amorphous InGaZnO4 of low density (4.75 g/cm³), O atom (neighbours In at 2.08 Å (which has 4 O), In at 2.09 Å (5 O), In at 2.13 Å (3 O); 2.43 Å from the defect) at an O vacancy (charge 0; the missing O was bonded to 2 In and 1 Ga; nearest metals In at 1.5 Å, Ga at 1.7 Å, Zn at 2.5 Å, In at 2.7 Å and Ga at 3.0 Å), 1 eV broadening, energy scale calibrated to ZnO's measured peak by r²SCAN with half a core hole (remark: not checked against measurements; a learned potential made the glass; includes a lasting rearrangement of the glass) → peak cross-section of the O K-edge absorption (1st of 4 peaks) 1.44 Mb, peak cross-section of the O K-edge absorption (2nd of 4 peaks) 0.60 Mb, peak cross-section of the O K-edge absorption (3rd of 4 peaks) 0.70 Mb, peak cross-section of the O K-edge absorption (4th of 4 peaks) 0.49 Mb